DFT results

When the (010) facet of LaRu2AlO6 in Pmn21 (11.1 Å slab) is calculated with DFT (r2SCAN), the surface energy σ is 1.12 J/m2.